[r2SCAN+SOC] potassium tungsten sulfide K₃WS₄ (I4̄3m, cubic), V_W⁰ center, 32 atoms/cell (remark: doubtful: the average over energy may be far from the value at the Fermi level itself, and can even change the other way): DOS within ~0.4 eV of EF = 0.412 states/eV per atom
[DFT-r2SCAN] yttrium platinum sulfide Y₅PtS₄ (I4/mmm, tetragonal), Pt_Y⁰ center (next to 6 S), 30 atoms/cell: DOS within ~0.4 eV of EF = 0.463 states/eV per atom
[DFT-PBEsol] (112̄0)-oriented SrHOCl surface (P6₃mc, hexagonal), t_film = 6.2 Å: E_surf = 0.5 J/m²
[PET-MAD-S 1.6 (machine-learned potential)] SrPtCuAs2 (P4/nmm): lowest Γ-point phonon frequency excluding acoustic modes (imaginary reported as negative) = -26.94 cm^-1